Task: estimate the r²SCAN result for a Σ5(210) grain boundary in Co with P in hole 1.
Answer: excess free volume 0.734 angstrom and resistance-area product 1.116 fΩ m²